DFT results

## Co4NbTi (F-43m, #216)
vdW-DF2 results
energy of formation: -0.23 eV/atom

## AgCdCuSe2SiTe2 (P1, #1)
PET-MAD-S 1.6 (machine-learned potential) results
bulk modulus: 51 GPa

## Ni7Rh3 (C2/m, #12), biaxial ε∥ = +1%, (100) plane
GGA-PBEsol results
volume: 11.6 Å³/atom

## AlInLiSc (Pmmm, #47)
AM05 results
volume: 19.0 Å³/atom

## Nb7Ti (I4/mmm, #139)
PET-OMat-S (machine-learned potential) results
lowest optical phonon at the zone centre (negative if imaginary): 96.16 cm⁻¹

## NaHgPS4 (I-4)
PET-MAD-S 1.6+D3(BJ) (machine-learned potential) results
lowest optical phonon at the zone centre (negative if imaginary): 14.40 cm⁻¹

## PbTi3 (I4/mmm, #139)
PET-OMAD-S (machine-learned potential) results
lowest optical phonon at the zone centre (negative if imaginary): 131.0 cm⁻¹

## Fe2GeMn2Sc4Si3 (Pm, #6), +3% biaxial strain parallel to (010), zero out-of-plane strain
PBEsol+DMFT results
largest lasting moment of a d shell in the paramagnet: 3.119 μB
largest instantaneous moment of a d shell: 3.380 μB

## BaCd2Se4Tl2 (C2/m, #12), at the lattice parameters of Cs2BaCd2Se4
GGA-PBEsol results
mean distance to the nearest neighbour: 2.844 Å
mean distance from the Tl site to its 14 nearest neighbours: 3.920 Å

## Hg2MnN4P (Fmm2, #42)
HSE results
largest spin moment on one atom: 3.603 μB

## AlCd2NS2 (Cmc2_1, #36)
mTASK results
calculated smallest direct gap: 3.284 eV

## Cu4InZn (F-43m, #216)
PET-OMat-S (machine-learned potential) results
bulk modulus: 103 GPa

## Cd2Mg4STe5 (P3m1, #156)
HSE03+SOC results
volume: 25.4 Å³/atom

## AlGa2N3Ti6 (C2/c, #15)
HSE12s results
density of states within about 0.4 eV of the Fermi level: 0.337 states/eV per atom

## As2GeTe4 (R-3m, #166), biaxial ε∥ = -1%, (0001) plane
rev-vdW-DF2 results
calculated smallest direct gap: 0.289 eV

## C2CaCoNi (I-4m2, #119)
HSE results
energy of formation: 0.31 eV/atom